First-principles data

formula	case	functional	remark	In 3d BE shift vs. mean In BE of the defect-free film [eV]
low-density a-InGaZnO4 (ρ = 5.53 g/cm³)	In atom (neighbours O at 2.05, 2.07, 2.13, 2.13 and 2.17 Å; nearest metal Ga at 2.94 Å; 2.67 Å from the defect) at interstitial H (charge +1; as a hydroxyl; nearest metals In at 2.6 Å, In at 2.7 Å, Zn at 2.8 Å, Zn at 3.0 Å and In at 3.1 Å)	LAK ΔSCF on r2SCAN geometries	not checked against measurements; a learned potential made the glass; without the cell's charged background, about 0.2 eV higher per unit of positive charge	0.25